1. Ni9GaSi2 (P4/mmm): r2SCAN meta-GGA volume 10.6 Å³ per atom
2. KNaZnO2 (C2/c): r2SCAN meta-GGA mean Bader basin volume (K) 19.7 Å³, mean Bader basin volume (Na) 8.2 Å³, mean Bader basin volume (Zn) 11.6 Å³, mean Bader basin volume (O) 17.6 Å³
3. AgPtF6 (C2/c): r2SCAN meta-GGA bulk over shear modulus 3.60, longitudinal sound speed 2.95 km/s, transverse sound speed 1.33 km/s, mean sound speed 1.50 km/s, Debye temperature 188 K, minimum lattice thermal conductivity 0.55 W/(m K)
4. C6H16F2N4O2 (P1): r²SCAN+rVV10 gap slope with pressure -87.0 meV/GPa, calculated gap slope with log volume 1.88 eV, calculated least direct gap slope with log volume 1.91 eV, hydrostatic bulk modulus 21.6 GPa
5. HfZn2Al (P4/mmm): r2SCAN meta-GGA unscreened plasma energy of free electrons 5.24 eV, least unscreened plasma energy over polarisations 4.89 eV, lowest plasmon 16.18 eV, sunlight absorbed by an opaque piece 46 %, daylight through a 10 nm film 24 %, width of hyperbolic range 0.00 eV
6. Na2GaAlTe4 (I-4): r²SCAN+rVV10 calculated band gap 2.07 eV
7. BaMn2N3 (Cmcm): r2SCAN meta-GGA nearest neighbours (Mn–N) 1.79 Å, nearest neighbours (Ba–N) 3.08 Å
8. Ta2Nb4C3P3 (C2/c): r2SCAN meta-GGA nearest neighbours (Ta–C) 2.20 Å, nearest neighbours (Nb–C) 2.23 Å, nearest neighbours (Ta–P) 2.57 Å